{"compound": "otherwise H-covered Si(110)", "system": "gain peak (mostly the Si-H stretch of SiH bonded to three Si; the lower in wavenumber of 2 such) in the infrared difference spectrum (after less before, reacting groups only, field normal to the surface, 20 cm-1 line width) of the step BH3(g) → BH2* + H* (at two bonded surface atoms (bare Si and bare Si)), 1.3 nm² cell", "method": "r²SCAN+rVV10", "remark": "the product may have lower forms", "harmonic wavenumber [cm-1]": 2158}
{"compound": "reaction SiF₃N(CH₃)₂(a) → SiF₂N(CH₃)₂(a) + F(a) on RhSi(011) in the MnP structure with Si termination (axes b < a < c)", "method": "harmonic transition-state theory on r²SCAN+rVV10//rev-vdW-DF2", "remark": "the same calculation in rev-vdW-DF2 missed its lab check on barriers; the saddle is mainly another motion than the bond's breaking", "log10 of the forward rate constant in s⁻¹ (200 °C)": 9.6, "log10 of the forward rate constant in s⁻¹ (300 °C)": 10.1, "log10 of the forward rate constant in s⁻¹ (400 °C)": 10.4, "log10 of the backward rate constant in s⁻¹ (300 °C, per site at unit coverages)": -2.0, "log10 of the reaction probability per collision from the gas (300 °C)": 0.0}
{"compound": "amorphous InGaZnO4 of low density (5.53 g/cm³)", "method": "DFT-r2SCAN", "remark": "a learned potential made the glass", "mean coordination number of O": 3.43}
{"compound": "a-Al₂O₃ with an OH site density of 7.2 sites/nm²", "system": "reaction [C5H7O2]* + Mo(NMe2)4 → NMe2* + [C5H7O2]Mo(NMe2)3* (Mo(NMe2)4 = tetrakis(dimethylamido)molybdenum) at a full inhibitor layer of acetylacetone (enol) (bound by Hacac + OH* → C5H7O2* + H2O; 3.6 per nm²), less one molecule per cell,, 1.11 nm² cell", "method": "r²SCAN+rVV10", "remark": "not checked against measurements; one patch of a glass that a learned potential made; the slab has a lower form", "reaction energy (from the separated reactants to the adsorbed products) [eV]": 0.69}
{"compound": "non-crystalline In–Ga–Zn oxide with [In]:[Ga]:[Zn] = 5:1:6", "system": "O atom (bonded to 1 In and 3 Zn; 3.33 Å from the defect) at an O vacancy holding one H (charge -1; as H on metal; the missing O was bonded to 1 In, 1 Ga and 1 Zn; nearest metals Ga at 1.6 Å, In at 2.2 Å, Zn at 2.9 Å, In at 3.3 Å and In at 3.5 Å)", "method": "DFT-r2SCAN", "remark": "such values missed their lab check; a learned potential made the glass; it may ionize in a larger cell; metals trap two of the electrons, and in HSE06 such forms are almost never as stable as charge +1", "quadrupole coupling C_Q of ¹⁷O [MHz]": -1.47, "field-gradient asymmetry η": 0.86}
{"compound": "amorphous SiO2 with 4.1 OH per nm²", "system": "Hf atom (in a molecule with no bond to the surface; bonded to 12 C) of intact adsorbed HfCp2Me2, coverage 0.69 per nm²", "method": "r²SCAN ΔSCF on r²SCAN+rVV10 geometries", "remark": "its lab check passed, but had no case like this; one small patch, and a learned potential made the glass; the surface is metastable, as it has a lower form; its calibration, in a metal, may not carry over; less sure for a transition metal in a compound", "core-level Hf 4f7/2 binding energy (from the vacuum level of the adsorbate-free surface, calibrated to one measured line) [eV]": 20.79}
{"compound": "zinc-blende indium(III) phosphide", "space_group": "F4̄3m", "system": "bismuth on the phosphorus site (Bi_P)", "method": "DFT-HSE06", "distance from the Bi atom to its nearest neighbour, In (charge +1) [Å]": 2.77, "displacement of the Bi atom from the lattice site (charge +1) [Å]": 0.03, "distance from the Bi atom to its nearest neighbour, In (charge 0) [Å]": 2.76, "displacement of the Bi atom from the lattice site (charge 0) [Å]": 0.00}
{"compound": "monoclinic HfO2", "space_group": "P21/c", "system": "interstitial B, charge +2, spin 1/2, about C1 symmetry, nucleus: O with 4 Hf at 2.08 to 2.27 Å, 2.43 Å from the atom with the most spin", "method": "DD-PBE0 on HSE06 geometries", "remark": "this charge is never the stable one", "isotropic ¹⁷O hyperfine coupling a [MHz]": -34.6, "axial ¹⁷O hyperfine coupling b (A∥ = a + 2b) [MHz]": -7.47, "quadrupole coupling eQVzz/h of ¹⁷O [MHz]": -1.31, "net spin on the atom (in its Voronoi cell) [electrons]": 0.061}
{"compound": "gaseous Fe(CO)3(PH3)", "system": "name: tricarbonyl(phosphine)iron", "method": "binary-encounter-Bethe (BEB) theory on Hartree-Fock orbitals with an ωB97M-V threshold", "remark": "not checked against measurements; Hartree-Fock's electronic state may differ from DFT's; a ground state's spin is unsure", "total electron-impact ionization cross section at 50 eV [Å²]": 12.9, "total electron-impact ionization cross section at 70 eV [Å²]": 14.4, "total electron-impact ionization cross section at 100 eV [Å²]": 14.7, "total electron-impact ionization cross section at 200 eV [Å²]": 12.7, "total electron-impact ionization cross section at 500 eV [Å²]": 8.08, "total electron-impact ionization cross section at 1000 eV [Å²]": 5.07}
{"compound": "pristine W(110)", "system": "MoCl5 adsorbed on a full inhibitor layer of 1,2,4-triazole (bound by triazole → C2H3N3*; 2.7 per nm²), 1.48 nm² cell, gas at 10 Pa", "method": "transition-state theory on r²SCAN+rVV10", "remark": "not checked against measurements; the inhibitors move aside, over an unknown barrier; with estimated vibrations", "log10 of the equilibrium fractional coverage by the intact molecule, ignoring reactions (400 °C)": 0.0}
{"compound": "I adatom on Cu(111)", "method": "detailed balance with unit sticking on r²SCAN+rVV10//rev-vdW-DF2", "remark": "the same calculation in rev-vdW-DF2 missed its lab check on binding energies", "log10 of the desorption rate constant in s⁻¹ (200 °C)": -19.0, "log10 of the desorption rate constant in s⁻¹ (300 °C)": -13.2, "log10 of the desorption rate constant in s⁻¹ (400 °C)": -9.2}
{"compound": "non-crystalline In–Ga–Zn oxide with [In]:[Ga]:[Zn] = 10:1:1", "system": "In atom (bonded to 6 O at 2.10 to 2.36 Å), defect-free, quenched sample 4", "method": "DFT-r2SCAN", "remark": "such values missed their lab check, which had only other elements; a learned potential made the glass", "quadrupole coupling C_Q of ¹¹⁵In [MHz]": -237, "field-gradient asymmetry η": 0.37}
{"compound": "Hf₀.₅Zr₀.₅O₂ (polar orthorhombic Pca2₁) doped with Ca on 3.12% of the cation sublattice and charge-balanced by vacancies on 1.56% of O sites", "system": "(001) film at -3% biaxial strain, one quasi-random Zr16Hf15CaO63 cell, uniform polarization reversal with oxygen crossing the cation planes, through Pbcm", "method": "HSE06 on r²SCAN+rVV10 geometries", "remark": "not checked against measurements", "switching barrier [meV per formula unit]": 135.5}
{"compound": "gaseous NO", "system": "10 Pa in 100 Pa of N2", "method": "unimolecular rate theory on ωB97M-V//PBE0-D3(BJ)", "remark": "this method missed its lab check on main-group rates; unsure, as CCSD(T) disagrees", "log10 of an upper bound on the total one-step unimolecular decomposition rate in s⁻¹ (100 °C)": -81.6, "log10 of an upper bound on the total one-step unimolecular decomposition rate in s⁻¹ (200 °C)": -62.9, "log10 of an upper bound on the total one-step unimolecular decomposition rate in s⁻¹ (300 °C)": -50.8, "log10 of an upper bound on the total one-step unimolecular decomposition rate in s⁻¹ (400 °C)": -42.2}
{"compound": "gaseous Cu(acac)2", "system": "name: bis(acetylacetonato)copper", "method": "ωB97X-D3(BJ)", "Hirshfeld charge on the Cu atom [e]": 0.65, "Hirshfeld charge on each acetylacetonato ligand [e]": -0.32, "Hirshfeld spin population on the Cu atom": 0.70, "Hirshfeld spin population on each acetylacetonato ligand": 0.15}
{"compound": "aqueous cleavage of the Si-O bond of SiH(OSiH3)2-OSiH3 (a cluster model of hydrogen silsesquioxane) by acid hydrolysis with H3O⁺", "system": "3 further explicit waters, etchant at 1 mol/L, associative path", "method": "LC-ωPBE-D3(BJ)/SMD//B3LYP-D4", "remark": "this method missed its lab check; the change with temperature is unreliable; probably too high, as the hydronium must stay beside the bond", "log10 of the Eyring rate per bond in s⁻¹ (80 °C, 1 mol/L of etchant)": -2.1, "log10 of the Eyring rate per bond in s⁻¹ (160 °C, 1 mol/L of etchant)": -1.3}
{"compound": "Al atom adsorbed on Al–Li-terminated L12-Al₃Li(110)", "system": "top atoms shifted to the lowest form found in the cut's own cell", "method": "RPBE + transition-state theory with r²SCAN vibrations", "remark": "the same calculation in r2SCAN missed its lab check on pure metals' adatoms; its lowest form is Al on Li's site plus Li adatom; this form of the face wouldn't be stable in equilibrium", "log10 of the defect's own diffusion coefficient in cm²/s at 300 °C (across [001])": -5.7, "log10 of the surface mass-transport diffusivity δD in cm³/s at 100 °C (across [001], stoichiometric crystal)": -20.3, "log10 of the surface mass-transport diffusivity δD in cm³/s at 300 °C (across [001], stoichiometric crystal)": -16.3, "log10 of the surface mass-transport diffusivity δD in cm³/s at 400 °C (across [001], stoichiometric crystal)": -15.2}
{"compound": "gas-phase dissociation WF5(NEtMe) → WF4(NEtMe) + F", "method": "r²SCAN-D4//ωB97X-D3(BJ)", "remark": "not checked against measurements", "bond dissociation energy at 0 K [eV]": 4.85}
{"compound": "GaN in the flat-layer P6_3/mmc-type hexagonal structure (planarity imposed), with Li on 12.5% and Nb on 12.5% of cation sites", "system": "stress-free, one quasi-random Ga36Li6Nb6N48 cell", "method": "r²SCAN+rVV10", "remark": "not checked against measurements", "energy relative to the wurtzite phase [meV per formula unit]": 198.0}
{"compound": "non-crystalline In–Ga–Zn oxide with [In]:[Ga]:[Zn] = 1:3:6", "system": "O atom (bonded to 1 In and 3 Zn; 3.21 Å from the defect) at interstitial H (charge -1; as a hydroxyl; nearest metals Ga at 2.3 Å, Zn at 2.4 Å, Zn at 2.7 Å, Zn at 2.8 Å and In at 3.0 Å)", "method": "HSE06 on r²SCAN geometries", "remark": "such values missed their lab check; a learned potential made the glass; metals trap two of the electrons, and in HSE06 such forms are almost never as stable as charge +1", "quadrupole coupling C_Q of ¹⁷O [MHz]": -2.71}
{"compound": "monoclinic ZrO2", "space_group": "P21/c", "system": "interstitial H next to interstitial H, charge +1, spin 1/2, about C1 symmetry, nucleus: Zr with 7 O at 2.04 to 2.32 Å, 4.0 Å from the atom with the most spin", "method": "DFT-HSE06", "remark": "hardly checked against measurements for such a metal; this charge is never the stable one; much of the isotropic part may be the PAW potential's error; the isotropic part is numerically unsure by about 3 MHz; the orbital term is left out, and may be large; the isotropic part lacks core polarization", "isotropic ⁹¹Zr hyperfine coupling a [MHz]": 6.12}
{"compound": "self-trapped-hole peroxide center with net charge +2 in amorphous Ga-Zn mixed oxide ([Ga]:[Zn] = 1:2)", "system": "on atoms within a few Å of an O site at the top of the valence band, originally bonded to Zn at 1.81 Å, Zn at 1.89 Å, Zn at 1.89 Å", "method": "DD-PBE0", "remark": "a learned potential made the glass; not checked against measurements, and a related check on crystals missed; a single hole may be bound too weakly; one site in one model; includes a lasting rearrangement of the glass; a lower form of another sort isn't counted", "effective correlation energy U [eV]": -0.99}
{"compound": "H-passivated Ge(100)-2×1 surface made up of H–Ge–Ge–H dimers", "system": "band of the skeletal bend at Mo bonded to Cl, Ge and two O (one mode per cell) at the reacting site after the step Ge-H* + MoO2Cl2 → Ge-MoO2Cl* + HCl, 1.3 nm² cell", "method": "rev-vdW-DF2", "remark": "the product may have lower forms", "harmonic wavenumber [cm-1]": 313}
{"compound": "gas-phase dissociative ionization e⁻ + IrMeCl → IrCl⁺ + CH3 + 2 e⁻", "method": "CCSD(T)//ωB97X-D3(BJ)", "remark": "not checked against measurements; a ground state's spin is unsure", "thermochemical threshold energy at 0 K [eV]": 11.71}
{"compound": "gas-phase dissociative electron attachment e⁻ + GeH2(PMe3) → GeH(PMe3)⁻ + H", "method": "ωB97M-V//ωB97X-D3(BJ)", "remark": "not checked against measurements", "thermochemical threshold energy at 0 K [eV]": 2.64}
{"compound": "pristine Mo(110)", "system": "bis(ethylbenzene)molybdenum adsorbed on a full inhibitor layer of butanethiol (bound by BuSH → C4H9S* + ½ H2; 5.9 per nm²), less one molecule per cell,, 1.54 nm² cell", "method": "transition-state theory on optB88-vdW//r²SCAN+rVV10", "remark": "not checked against measurements; a structure isn't fully relaxed; with estimated vibrations", "log10 of the rate constant of molecular desorption in s⁻¹ (150 °C)": 9.5, "log10 of the rate constant of molecular desorption in s⁻¹ (250 °C)": 11.3, "log10 of the rate constant of molecular desorption in s⁻¹ (350 °C)": 12.4}
{"compound": "gas-phase protolysis Ru(CH3)Cp(CO)2 + N2H4 → Ru(NH2NH)Cp(CO)2 + CH4", "method": "PW6B95-D3(BJ)//ωB97X-D3(BJ)", "remark": "the same calculation in ωB97M-V missed its lab check on activation energies", "activation enthalpy at 298 K (from separated reactants, singlet path) [kJ/mol]": 178.0}
{"compound": "hexagonal lanthana", "system": "vacant oxygen site (Va_O), on the O site with 6 La neighbours at a mean 2.73 Å, net spin 0 μB at charge +2 and 1 μB at charge +1, in a metastable form at charge +2", "method": "DD-r²SCAN", "transition level above valence band (+2/+1) [eV]": 3.47, "transition level below conduction band (+2/+1) [eV]": 2.56}
{"compound": "SiBr4 adsorbed on Ru(0001), with a full layer of H in fcc hollows", "system": "coverage 0.99 per nm², intact", "method": "r²SCAN+rVV10", "shortest nonbonded distance from adsorbate Br to surface Ru [Å]": 3.98, "largest change in Br-Si bond length on adsorption [Å]": 0.002}
{"compound": "divanadium nitride (V₂N)", "space_group": "P3̄1m", "system": "tungsten interstitial defect (Wᵢ)", "method": "DFT-r2SCAN", "remark": "not checked against measurements; it pushes an atom of V off its site", "solution energy (against bulk W) [eV]": 6.47}
{"compound": "O vacancy in the near-interface region of a SiO₂/Si₃N₄ heterostructure", "system": "2.7 Å into the amorphous SiO2 from interface 1, at a site bonded to 2 Si", "method": "DFT-HSE06", "remark": "one site in one model; this method missed its lab check", "transition level above valence band of amorphous SiO2 (+1/0) [eV]": 3.51, "transition level below conduction band of amorphous SiO2 (+1/0) [eV]": 3.96, "transition level above valence band of amorphous Si3N4 (0/-1) [eV]": 3.75, "transition level below conduction band of amorphous Si3N4 (0/-1) [eV]": 0.69, "transition level above valence band of amorphous SiO2 (0/-1) [eV]": 6.16, "transition level below conduction band of amorphous SiO2 (0/-1) [eV]": 1.31}
{"compound": "gas-phase reaction AlH(CH3)Cl → AlHCl + CH3", "method": "optB88-vdW//PBE0-D3(BJ)", "remark": "not checked against measurements", "reaction enthalpy at 298 K [kJ/mol]": 325.3}